[DFT-PBE] L21 MnNi2Si, (1 1 0) face, slab thickness = 8.1 Å: magnetization M = 1.02 μB per atom